First-principles data

Q: What does PW91 give for MgZn3O4 in Cm (+4.5% biaxial strain in the (001) plane)?
A: The average electron effective mass is 0.19 mₑ.

Task: estimate the optB88-vdW result for Si$_5$C in I$\bar{4}$m2 (uniaxially strained by -2% along [001]).
Answer: cell volume per atom 16.5 Å³ per atom

Q: What does GGA-PBE give for ordered MgTe$_{0.25}$Se$_{0.75}$ in R3m ((0001) in-plane biaxial strain of -3%)?
A: The (0001) out-of-plane strain is 2.288 %.

Task: estimate the GGA-PBE result for C11b WSi$_2$ (uniaxially strained by -2.25% along [100]).
Answer: calculated electronic band gap 0.00 eV
As measured, WSi2 (hexagonal, P6222) has a band gap of 0.4 eV (film, resistivity vs temperature).